Within transition-state theory on r2SCAN+rVV10, one adsorbed Os atom on the bare (100) surface of TaC (remark: this method missed its lab check on barriers) is found to have a single-path hopping rate in the most favourable direction at 25 °C of 360000 s⁻¹, a single-path hopping rate in the most favourable direction at 100 °C of 6.4e+06 s⁻¹, a single-path hopping rate in the most favourable direction at 250 °C of 1.7e+08 s⁻¹ and a single-path hopping rate in the most favourable direction at 400 °C of 1e+09 s⁻¹.

Hf(NMe2)4 adsorbed on β-Si3N4(0001) with 6.0 Cl and 6.0 NH per nm² (molecular adsorption, coverage 0.67 nm⁻²) was studied in ωB97M-V//r2SCAN+rVV10 (remark: not checked against measurements), where its adsorption energy (negative if bound) equals -0.66 eV.

(CH$_{3}$)$_{3}$CNH$_{2}$(ads) → CH$_{3}$C(CH$_{2}$)(CH$_{3}$)NH$_{2}$(ads) + H(ads) on Mo(110) at a CO precoverage of 10.7 nm⁻² (1.12 nm² surface supercell) was studied in rev-vdW-DF2 (remark: this method missed its lab check on clean surfaces' barriers), where its energy barrier for the surface reaction from the adsorbed initial state equals 0.68 eV.

the gas-phase dissociation Sn(hmds)(OH)⁻ → Sn(OH) + hmds⁻ (hmds: bis(trimethylsilyl)amido) was studied in ωB97M-V//ωB97X-D3(BJ) (remark: not checked against measurements), where its E$_{diss}$ at 0 K equals 1.80 eV.

the decomposition of surface-bound AlCl₃ to surface-bound AlCl₂ and chlorine adatom on Ni(111) was studied in RPBE//rev-vdW-DF2 (remark: this method puts whole depositions too far uphill), where its reaction energy at infinite separation of the adsorbed species equals -0.17 eV.

Within rev-vdW-DF2//r2SCAN+rVV10, the reaction Bi (second layer) + Ge (top layer) → Bi (top layer) + Ge (second layer) (direct exchange between the top two layers; the two bonded atoms swap places directly, with no adatom or vacancy to help) on clean Ge(001)-2×1 (2.56 nm² cell) (remark: not checked against measurements) is found to have a reaction energy ΔE of -0.85 eV.

Within PBEsol ΔSCF on r2SCAN geometries, the aluminum-arsenic pair (AlC–AsC) in cubic diamond (C) (charge +2, atom: Al with 9 C at 1.79 to 2.18 Å and 1 As at 2.23 Å, part of the defect) (remark: such values missed their lab check, which had only other elements; one k-point can split like atoms by about 0.3 eV; less sure, as charge may have moved towards the hole) is found to have an Al 2p core-level binding energy shift relative to substitutional Al on the C site in charge state -1 of 5.96 eV.

Within r2SCAN+rVV10, the reaction O-H* + Ti(NEtMe)4 → O-Ti(NEtMe)3* + HNEtMe (first ligand exchange) on hydroxylated anatase TiO$_{2}$(001) with 4.7 terminal OH/nm² (surface cell area 1.28 nm²) is found to have a length of the newly formed Ti-O bond in the product of 1.93 Å.

an extra F atom in amorphous Ru70Ta30 (mean over cells, at the highest saddle of the easiest endless path) was studied in r2SCAN (remark: a learned potential made the glass), where its distance from F to the nearest host atom equals 2.07 Å and its fluorine coordination number equals 4.3.

An O atom (bonded to 2 In and 1 Ga; to 2 In, 1 Ga and 1 Zn without the defect; 3.30 Å from the defect) at an O vacancy with one H 3.9 Å away (charge -1; as H on metal; the missing O was bonded to 2 In and 1 Ga; the metals nearest to the vacant site are In at 1.6 Å, In at 2.0 Å, In at 2.9 Å, In at 3.5 Å and Ga at 3.5 Å) in reduced-density amorphous InGaZnO$_{4}$ (ρ = 5.24 g cm⁻³) was studied in r2SCAN (remark: not checked against measurements; a learned potential made the glass; metals trap two of the electrons, and in HSE06 such forms are almost never as stable as charge +1; without the cell's charged background, about 0.2 eV higher per unit of positive charge; with the core hole its sign may differ), where its initial-state O 1s core-level binding energy shift relative to the O average in the defect-free film equals -0.14 eV and its defect-induced initial-state shift in the O 1s binding energy of the same atom equals 0.12 eV.

Within HSE06, chlorine substituting for oxygen in amorphous gallium zinc oxide with Ga:Zn = 2:1 (O site, pre-defect bonds 1.82/1.84 Å to Ga and 1.95 Å to Zn, E$_{F}$ = E$_{C}$, vs. ½Cl$_{2}$ and ½O$_{2}$) (remark: a learned potential made the glass; not checked against measurements; one site in one model) is found to have a formation energy in charge state +1 of 2.66 eV.

Within rev-vdW-DF2, dissociation of adsorbed RuCl₂(CO)₃ into RuCl(CO)₃* and Cl* on Al-terminated RuAl(100) bearing 5.6 CH₃ per nm² (simulation cell of 1.07 nm² in the surface plane) (remark: this method missed its lab check on clean surfaces' barriers; the layer rearranges into a higher form than its reference, and a lower one may exist; any barrier to entering the layer is left out) is found to have a transition-state energy referenced to the vapour-phase reactant of -2.24 eV.

An O atom (of a hydroxyl; neighbours Zn at 2.08 Å (which has 4 O), Zn at 2.08 Å (4 O), In at 2.17 Å (6 O); H at 0.987 Å; 0.99 Å from the defect) at interstitial H (charge +1; as a hydroxyl; nearest metals Zn at 2.5 Å, Zn at 2.5 Å, In at 2.6 Å, In at 2.7 Å and In at 2.8 Å) in amorphous In-Ga-Zn-O (In:Ga:Zn = 1:3:2) was studied in r2SCAN (remark: not checked against measurements; a learned potential made the glass; without the cell's charged background, about 0.2 eV higher per unit of positive charge; with the core hole its sign may differ), where its initial-state O 1s core-level binding energy shift relative to the O average in the defect-free film equals 1.23 eV and its defect-induced initial-state shift in the O 1s binding energy of the same atom equals 1.88 eV.

interstitial H near the interface of pseudomorphic In0.5Ga0.5P on GaAs(001) (5.3 Å into the In0.5Ga0.5P from interface 1, bonded to 1 P at charge +1, bonded to 1 Ga at charge -1) was studied in HSE06 (remark: one site in one model; its depth differs with its charge; this method missed its lab check; includes rebonding), where its total mass-weighted displacement, +1/-1 equals 10.5 amu^½ Å.

Within PBEsol (partly with r2SCAN force constants) + T-matrix and Boltzmann transport, boron replacing indium (BIn) in wurtzite InN (P6$_{3}$mc) (q = +1, spin 1/2, with off-center relaxation of B, defects at 1×10²⁶ m⁻³, phonon-electron scattering omitted) (remark: the same calculation in r2SCAN missed its lab check on dopants that give free carriers; the defect's scattering is probably a little low; leaves out scattering by the defect's spin or reorientation; from a small supercell, whose images affect the defect strongly; the host's gap nearly or wholly closes in this functional; sensitive to a small gap between the defect's levels) is found to have a lattice thermal conductivity perpendicular to the c axis at 300 K of 38.9 W/(m K) and a lattice thermal conductivity along the c axis at 300 K of 45.2 W/(m K).

Within PBEsol ΔSCF on r2SCAN+rVV10 geometries, a Si atom (in C3H9Si; bonded to 3 C, and to O of the surface) of reacted SiMe3Cl (split into C3H9Si (on O) and Cl (on Al)) on clean amorphous Al$_{2}$O$_{3}$ surface (surface coverage 0.90 nm⁻²) (remark: its lab check passed, but had no case like this; one small patch, and a learned potential made the glass; other products may be lower) is found to have a Si 2p3/2 binding energy (referenced to the vacuum level of the adsorbate-free surface, calibrated to one measured line) of 106.58 eV.

Within r2SCAN, magnesium and tantalum co-doped HfO$_{2}$, antipolar orthorhombic phase (Pbca), at 6.25% and 12.5% of cation sites, respectively (zero stress, one Hf$_{26}$Ta$_{4}$Mg$_{2}$O$_{64}$ special quasirandom structure (SQS)) (remark: not checked against measurements) is found to have an energy referenced to the polar Pca21 structure of -8.6 meV per formula unit.

The bismuth-gallium pair (BiGe–GaGe) in Ge-I (at the measured lattice, charge 0, atom: Bi with 1 Ga at 2.68 Å and 3 Ge at 2.68 Å, part of the defect) was studied in PBEsol ΔSCF on r2SCAN geometries (remark: such values missed their lab check, which had only other elements; one k-point can split like atoms by about 0.3 eV; the frozen core may make Bi's shifts too large), where its Bi 4f core-level binding energy shift relative to substitutional Bi on the Ge site in charge state +1 equals -0.40 eV.

a free-standing (0001) film of 7 cation layers cut from wurtzite (P63mc) GaN (2×2 cell, with 3 × (OH⁻ added on the positive face and H⁺ added on the negative face), doped with 1 In for Ga per 35 Å² cell, dopants in the outermost cation layer at the polarization's positive face) was studied in r2SCAN+rVV10 (remark: not checked against measurements), where its average change in bond vectors upon doping, cation layer 1 counted from the polarization-positive face equals 0.13 Å, its average change in bond vectors upon doping, cation layer 2 counted from the polarization-positive face equals 0.03 Å, its average change in bond vectors upon doping, cation layer 3 counted from the polarization-positive face equals 0.01 Å, its average change in bond vectors upon doping, cation layer 4 counted from the polarization-positive face equals 0.00 Å, its average change in bond vectors upon doping, cation layer 5 counted from the polarization-positive face equals 0.00 Å and its average change in bond vectors upon doping, cation layer 6 counted from the polarization-positive face equals 0.00 Å.

Li on Sb's site in stibnite Sb2S3 (Pnma) (on the 4c site with 6 S neighbours at a mean 2.84 Å, with the pure elements as reservoirs) was studied in r2SCAN+rVV10 with HSE06 band edges (remark: a lower state may be missing; not checked against measurements), where its formation energy ΔE$_{f}$ with the Fermi level at the center of the bandgap equals -1.51 eV and its favoured charge state with the Fermi energy at the middle of the band gap equals -2 e.

Within PBEsol on rescaled r2SCAN geometries, a free-standing 0.55 nm thick (001) film of ZrSi$_{2}$ (Cmcm) (3-layer slab at 300 K, current in the [100] direction) (remark: not checked against measurements) is found to have a G$_{ball}$/W (ΔE$_{F}$ = -0.2 eV) of 4.74 G₀/nm, a G$_{ball}$/W (ΔE$_{F}$ = -0.1 eV) of 4.97 G₀/nm, a G$_{ball}$/W (ΔE$_{F}$ = +0.1 eV) of 5.30 G₀/nm and a G$_{ball}$/W (ΔE$_{F}$ = +0.2 eV) of 4.86 G₀/nm.

Within LDA, polar orthorhombic (Pca21) Hf0.5Zr0.5O2 with Sr on 6.25% of the cation sites and W on 6.25% of the cation sites (stress-free, one quasi-random Hf14Zr14Sr2W2O64 cell) (remark: not checked against measurements) is found to have a tr(ε$_{∞}$)/3 of 5.43.

The Ru-O pair (Ru on Ni's site and O off-centre on a vacant Ni site) in NiAl (Pm-3m) (CsCl-type structure, 108-site supercell) was studied in RPBE on rescaled r2SCAN geometries (remark: not checked against measurements; may include binding to the vacancy beside O; only an order of magnitude, with no vibrational entropy), where its log10 of the equilibrium association constant K = [XY]/([X][Y]) in dilute solution at 100 °C (pair and free-solute concentrations per host atom) equals 2.6 and its log10 of the equilibrium association constant K = [XY]/([X][Y]) in dilute solution at 400 °C (pair and free-solute concentrations per host atom) equals 2.1.

Within r2SCAN+rVV10, halite-structure MgO with 4 B and 2 vacancies on the Mg sublattice per 16 formula units (most favorable arrangement found, cell and ions relaxed, space group Cm (No. 8), referred to pseudo-cubic axes a ≤ b ≤ c) (remark: this method missed its lab check; the rock-salt cell is partly reconstructed) is found to have a soft phonon frequency for polarization along a of 479 1/cm, a soft-mode frequency (E ∥ b) of 479 1/cm, a frequency of the c-polarised soft phonon of 282 1/cm, a soft-mode dielectric strength normalised to the sum over all polar phonons (E ∥ a) of 0.09, a soft-mode fraction of the ionic dielectric tensor component ε$_{ion}$,bb of 0.09 and a soft-mode share of the c-axis lattice permittivity of 0.12.

N trapped at a vacancy of C in WC (P-6m2) (N coordinated by 6 W and 2 C, vacancy formation energy included, N referenced to N$_{2}$ gas and removed C to elemental C) was studied in r2SCAN (remark: not checked against measurements), where its E$_{sol}$ (no ZPE) equals -1.16 eV and its solution energy E$_{sol}$ including zero-point energy equals -1.13 eV.

an N DB with three Ga back bonds near the SiO$_{2}$/GaN interfaces on the polar faces (1.0 Å into the GaN from interface 2, the N face, (000-1), of GaN against SiO2, total charge +1, reaction: N-H + H on an anion → bare N + H2) was studied in HISS (remark: one path at one site in one model; not checked against measurements), where its ΔE of the initial state vs. lone neutral DB, free H$_{2}$ and one hole at E$_{VBM}$(GaN) equals -5.29 eV.

A Si vacancy (charge -2; 7.7 Å into the Si0.5Ge0.5 from the interface; nearest its centre are Ge at 1.8 Å, Si at 1.9 Å and Ge at 2.0 Å) in a stack of pseudomorphic Si0.5Ge0.5 on Si(001) was studied in PBEsol on HSE06 geometries (remark: atoms' shifts narrowly missed their lab check; one small model of the interface; not converged with the cell's size), where its Ge 2p ΔBE due to the defect (initial state, single atom, r = 4.4 Å from the defect centre) equals -0.33 eV.

Within r2SCAN+rVV10, one adsorbed Nb atom on the bare (100) surface of ZrN (remark: the program warned about an electronic state) is found to have a d$_{min}$(adatom–N) at the saddle point of the lowest-energy hopping path of 2.19 Å, a h$_{TS}$ of the easiest hop (zero at the clean surface's outermost atom) of 1.73 Å, a q$_{Bader}$(TS), lowest-barrier hop of 0.24 e and an absolute Hirshfeld spin moment of the adatom at the saddle point of the easiest hop of 0.95 μ_B.

Si–O bond cleavage in Si(OH)$_{2}$F-OSiH$_{3}$ (a cluster model of SiO$_{2}$) by H$_{3}$PO$_{4}$ in aqueous solution (microsolvated with 1 extra H2O, 1 mol·L⁻¹ etchant, associative (via adduct)) was studied in ωB97M-V/SMD//B3LYP-D4 (remark: this method missed its lab check), where its gas-phase electronic energy term in the Gibbs free energy barrier ΔG‡ at 25 °C equals -41.3 kJ/mol, its continuum solvation contribution to the Gibbs energy of activation at 25 °C equals 32.9 kJ/mol, its ΔZPE term of the free-energy barrier ΔG‡ at 25 °C equals 6.7 kJ/mol, its thermal enthalpy contribution to the Gibbs free energy of activation at 25 °C equals -5.1 kJ/mol and its entropy term (-TΔS) of the free energy barrier at 25 °C equals 64.2 kJ/mol.

Within r2SCAN, an O atom (bonded to 4 Zn; 3.52 Å from the defect) at an O vacancy (charge +2; the missing O was bonded to 1 In, 1 Ga and 2 Zn; nearest metals Zn at 2.2 Å, Ga at 2.3 Å, Zn at 2.4 Å, In at 2.6 Å and Zn at 3.4 Å) in amorphous In-Ga-Zn oxide (In:Ga:Zn = 2:1:3) (remark: not checked against measurements; a learned potential made the glass; without the cell's charged background, about 0.2 eV higher per unit of positive charge; with the core hole its sign may differ) is found to have an initial-state O 1s core-level binding energy shift relative to the O average in the defect-free film of 0.04 eV and a defect-induced initial-state shift in the O 1s binding energy of the same atom of 0.35 eV.

The boron-beryllium pair (BSi–BeSi) in 4H-SiC (4H polytype, charge -1, C1 symmetry, local vibrational mode: the highest of 3, mainly a stretch of C-B) was studied in r2SCAN (remark: may lie within the host's longitudinal optical band), where its change in harmonic wavenumber when the defect's boron-11 atom is replaced by boron-10 equals 21.8 1/cm.

Within r2SCAN, the silver interstitial (Ag$_\text{i}$) in HfZrO$_{4}$ (Cmmm) (remark: this charge state isn't settled) is found to have a Q$_{Bader}$(Ag), q = -4 of -0.34 e and a Q$_{Bader}$(Ag), q = -5 of -0.42 e.